First-principles data

compound, space group, system, functional, remark, result
In15Cd8RhGe8As32, P1, -, r²SCAN+rVV10, -, total magnetic moment per atom 0.0 μB per atom
(010) Y4BSe3 surface, Cmmm, -, r²SCAN, -, surface energy σ 0.7 J m-2
lanthanum arsenate (LaAsO4), P2_1/c, -, r²SCAN+rVV10, -, density 5.98 g/cm³; ΔE vs. competing phases 118 meV per atom; cohesive energy 5.66 eV/atom
SnHgK2Te4, I-42m, -, HSE06, -, theoretical band gap 1.3 eV
Ca3GeO, Pnma, -, G0W0 from r²SCAN, -, "theoretical direct–fundamental quasiparticle gap difference (G₀W₀, electron–hole interaction neglected) 0.00 eV"
Rh5VMg2B2, P4/mbm, -, r²SCAN+rVV10, -, density 8.38 g/cm³; ΔE vs. competing phases 7 meV per atom; cohesive energy 5.60 eV/atom; density of states at the Fermi level 0.27 per eV per atom
Ti5C4O, R-3m, -, r²SCAN, -, E_f -1.4 eV/atom
(100) AlInSe2 surface, I4/mcm, -, r²SCAN+rVV10, -, surface energy σ 0.3 J m-2
ZnNiBa2, R3m, -, r²SCAN+rVV10, -, theoretical band gap 0.0 eV
(201) Zr5N2 surface, C2/c, -, r²SCAN+rVV10, -, surface energy σ 2.4 J m-2
Li3Cr2VO6, C2/m, (20-1) surface, r²SCAN, with the H2O split, adsorption energy for H2O bound to a cationic metal or metalloid centre -1.18 eV; ΔΔE_ads(CO − H2O) at a metal/metalloid ion site 0.74 eV
wurtzite-derived MoZn3N4, -, -, "HSE06 with spin-orbit coupling where it matters, at 300 K", -, n-type DOS effective mass md* at the HSE06 level 3.71 m0